{"formula": "RuGe₂", "sg": "Cmce", "xc": "HISS", "density of states within about 0.4 eV of the Fermi level [states/eV per atom]": 0.390}
{"formula": "TiHfAlKO₆", "sg": "F4̄3m", "xc": "DFT-LDA", "density of states within about 0.2 eV of the Fermi level [states/eV per atom]": 0.379}
{"formula": "Sn₂AsTeSe₃", "sg": "C2", "xc": "r2SCAN meta-GGA", "formation energy [eV per atom]": -0.20}
{"formula": "YGeTaO₆", "sg": "P3̄1c", "xc": "SCAN+rVV10", "formation energy [eV per atom]": -3.00}